DFT results

formula  functional  remark  bond dissociation energy D_0 [eV]
the gas-phase dissociation BF2Br → BF2 + Br  PBE0-D3(BJ)//ωB97X-D3(BJ)  not checked against measurements  4.35
the gas-phase dissociation ScCp2 → ScCp + Cp  PBE0-D3(BJ)//ωB97X-D3(BJ)  not checked against measurements  4.41